Computed values

r2SCAN meta-GGA run on Nb2V3Ru (space group Cmmm) finished: average volume per atom = 14.8 A^3/atom
r2SCAN meta-GGA run on TiTaRu6 (space group P4/mmm), Pd_Ru (next to 8 Ru and 4 Ti), sublattice concentration 1/24 finished: energy of substitution = -0.09 eV
rev-vdW-DF2 run on La2BiTe (space group R-3m), P_Te, sublattice concentration 1/7 finished: DOS near EF (about ±0.4 eV) = 0.488 states/eV per atom
r2SCAN meta-GGA run on Pt2PdNi6 (space group P4_2/mnm) finished: formation enthalpy = -0.06 eV atom⁻¹